Simulation summary

GGA-PBE gives orthorhombic GeNiPd [Amm2, #38] an a-axis lattice constant of 3.450 Å, a cell parameter along the b axis of 11.10 Å, a lattice constant c of 6.542 Å, a ρ of 9.456 g/cm^3 and an average nearest-neighbour interatomic distance of 2.422 Å. Measurements on GeNiPd (PbFCl type, P4/nmm) find a density of 9.74 g/cm³ (X-ray density, X-ray diffraction).

GGA-PBE predicts that monoclinic Co<sub>5</sub>Pd<sub>3</sub>Si<sub>8</sub> [Cm, #8] (+3% uniaxial strain along [100]) has an a-axis lattice constant of 12.29 Å, a cell parameter along the b axis of 6.427 Å, a lattice constant c of 5.308 Å, a ρ of 6.644 g/cm^3, an average nearest-neighbour interatomic distance of 2.314 Å and a min. Si–1NN distance of 2.252 Å.

GGA-PBEsol gives trigonal Cd<sub>3</sub>S<sub>2</sub>Se [P31m, #157] an a-axis lattice constant of 7.253 Å, a lattice constant c of 6.825 Å, a ρ of 5.131 g/cm^3 and an average nearest-neighbour interatomic distance of 2.541 Å.

GGA-PBE predicts that hexagonal Ag<sub>3</sub>Co [P-6m2, #187] (-2% biaxial strain in the (0001) plane) has an a-axis lattice constant of 2.768 Å, a lattice constant c of 9.551 Å, a ρ of 10.02 g/cm^3, an average nearest-neighbour interatomic distance of 2.760 Å, a min. Ag–1NN distance of 2.758 Å and a longest Ag–neighbour distance in the first coordination sphere of 2.991 Å.

GGA-PBEsol gives monoclinic Co<sub>5</sub>Pd<sub>3</sub> [C2/m, #12] (-1.5% uniaxial strain along [010]) an a-axis lattice constant of 8.512 Å, a cell parameter along the b axis of 2.565 Å, a lattice constant c of 9.000 Å, a ρ of 10.55 g/cm^3, an average nearest-neighbour interatomic distance of 2.505 Å and a min. Pd–1NN distance of 2.511 Å.

GGA-PBE gives TaSi5C6 [P3m1] (+3% biaxial strain in the (0001) plane) an a-axis lattice constant of 3.233 Å, a lattice constant c of 15.59 Å, a ρ of 4.630 g/cm^3, an average nearest-neighbour interatomic distance of 1.934 Å, a min. Si–1NN distance of 1.905 Å and a longest Si–neighbour distance in the first coordination sphere of 1.961 Å.

GGA-PBE gives tetragonal AlInMn<sub>2</sub>Sn<sub>2</sub> [P4mm, #99] (spins ferromagnetic) an a-axis lattice constant of 4.304 Å, a lattice constant c of 6.363 Å, a ρ of 6.892 g/cm^3 and an average nearest-neighbour interatomic distance of 2.746 Å.

r2SCAN+D3(BJ) predicts that In3GaTe2S2 [P3m1] (-0.75% biaxial strain in the (0001) plane) has an a-axis lattice constant of 4.004 Å, a lattice constant c of 16.95 Å, a ρ of 5.176 g/cm^3, an average nearest-neighbour interatomic distance of 2.631 Å, a min. In–1NN distance of 2.558 Å and a longest In–neighbour distance in the first coordination sphere of 2.778 Å.

PBE+U gives trigonal F<sub>6</sub>NiSrTl [P-31c, #163] an a-axis lattice constant of 5.831 Å and a lattice constant c of 10.17 Å.

r²SCAN gives monoclinic Ge<sub>3</sub>Pd<sub>4</sub>Si [P2<sub>1</sub>/m, #11] (at 6 GPa) an a-axis lattice constant of 5.678 Å, a cell parameter along the b axis of 3.460 Å, a lattice constant c of 12.38 Å, a ρ of 9.170 g/cm^3, an average nearest-neighbour interatomic distance of 2.461 Å and a min. Si–1NN distance of 2.412 Å.

r²SCAN gives rutile SnO2 [P42/mnm] (+1.5% biaxial strain in the (110) plane) an a-axis lattice constant of 4.789 Å, a lattice constant c of 3.256 Å, a ρ of 6.705 g/cm^3, an average nearest-neighbour interatomic distance of 2.074 Å, a min. Sn–1NN distance of 2.057 Å and a longest Sn–neighbour distance in the first coordination sphere of 2.099 Å. As measured, unstrained SnO2 (cassiterite, P42/mnm) has a density of 6.8 g/cm³ (natural mineral, specific gravity). As measured, unstrained SnO2 (rutile, P42/mnm) has a = 4.738, c = 3.188 Å (299 K, X-ray diffraction).

GGA-PBEsol predicts that tetragonal Cl<sub>6</sub>Cs<sub>2</sub>InLi [P4/mmm, #123] has an a-axis lattice constant of 5.140 Å, a lattice constant c of 10.55 Å, a ρ of 3.574 g/cm^3 and an average nearest-neighbour interatomic distance of 2.690 Å.